Compound & Symmetry & Functional & Result \\
\hline
Zn$_3$Cu$_6$As$_4$S$_{12}$ & P1, No. 1 & r²SCAN shifted to the HSE06 gap & n(589 nm) at 57° from the a axis 3.23; index of refraction at 589 nm for light polarized 27° from the c-axis 3.39; refractive index n at 22° from [010] (λ = 589 nm) 3.45 \\
AuAgO$_2$ & C2/m, No. 12 & r²SCAN+rVV10 shifted to the HSE06 gap & n(589 nm) at 19° from the a axis 2.42; b-axis refractive index at 589 nm 2.98; index of refraction at 589 nm for light polarized 42° from the c-axis 3.54 \\